Compound & System & Functional & Remark & Log10 of the equilibrium fractional coverage by the intact molecule, ignoring reactions (250 °C) \\
\hline
amorphous HfO$_{2}$ with 6.7 OH/nm² & dimethylbis(methylcyclopentadienyl)hafnium adsorbed on a full inhibitor layer of acetylacetone (enol) (bound by Hacac + OH* → C5H7O2* + H2O; 3.3 per nm²), 1.19 nm² cell, gas at 10 Pa & transition-state theory on ωB97M-V//r2SCAN+rVV10 & not checked against measurements; one patch of a glass that a learned potential made; with estimated vibrations & -7.4 \\